First-principles data

| compound | case | method | remark | energy change on moving the solute from a substitutional site in bulk TiSi2 to the segregation site [eV] |
|---|---|---|---|---|
| P substituting for Ti at the (131) twin boundary in C54 TiSi2 | substituting for Ti 2.7 Å from the boundary plane, one solute atom per 0.73 nm², with a the shortest axis and c the longest | r2SCAN | not checked against measurements | -0.24 |